| formula | case | method | remark | segregation energy from the same sort of site in bulk NiAl (negative if bound) at the most stable site [eV] |
|---|---|---|---|---|
| substitutional Cu on the Al site at the Σ5(210)[001] symmetric tilt grain boundary of CsCl-type NiAl | number of solute atoms per unit GB area = 1.36 nm⁻² | DFT (PBEsol) | not checked against measurements | -0.08 |